DFT results

- maslovite (BiPtTe): DFT (PBEsol) density of electronic states g(E) within roughly 0.4 eV on either side of the Fermi level 0.459 states/eV per atom
- trigonal PtSeS [P3m1, No. 156]: rSCAN density of electronic states g(E) within roughly 0.4 eV on either side of the Fermi level 0.101 states/eV per atom